the reaction (Cp)* → cyclo[CCHCHCHCH]* + H* on Al/Ru-terminated RuAl(110) by r²SCAN+rVV10//rev-vdW-DF2 (remark: the same calculation in rev-vdW-DF2 missed its lab check; the slab's lower magnetic state isn't used) → forward activation barrier from the adsorbed reactant 0.50 eV
H-elimination step cyclo[CCCH2CH2CCH(O)CH2CH2]* → cyclo[CCCH2CH2CH(O)CCH2CH]* + H* on an Ir(100) slab by r²SCAN+rVV10//rev-vdW-DF2 (remark: the same calculation in rev-vdW-DF2 missed its lab check) → forward activation barrier from the adsorbed reactant 0.64 eV